First-principles data

LDA run on Ag3Pt4Sn (space group I4/mmm) finished: mean density of states in a window of roughly ±0.2 eV centred on E_F = 0.354 states/eV per atom
LDA run on B2Co2LaO3Y2 (space group I4/mmm), +1% biaxial strain parallel to (001) finished: mean density of states in a window of roughly ±0.2 eV centred on E_F = 0.329 states/eV per atom
PBEsol run on C2N2NbTi3 (space group R-3m), at 9 GPa finished: mean density of states in a window of roughly ±0.2 eV centred on E_F = 0.350 states/eV per atom
AM05 run on scandium phosphide (ScP) (space group P6_3/mmc), NiAs-type starting geometry finished: mean density of states in a window of roughly ±0.2 eV centred on E_F = 0.177 states/eV per atom, mean Fermi speed = 5.073 10⁵ m/s